Computed values

Calculations on a complex of a substitutional As atom and interstitial C in diamond cubic silicon (C1 geometry, q = +1) with RPBE at r2SCAN's lattice yield a ⟨d(C–Si)⟩ (defect C, 2 neighbors, 64-site cell, 1 k-point) of 1.772 angstrom.